DFT results

Formula, Case, Functional, Remark, Vertical emission energy for radiative capture of an electron by the defect in charge state +2 [eV]
m-HfO2, "complex of titanium substituting for hafnium and interstitial lithium, net spin 1 μB at charge +2 and 0 μB at charge +1", HISS, the same atoms are lower as another defect; such values missed their lab check, 4.41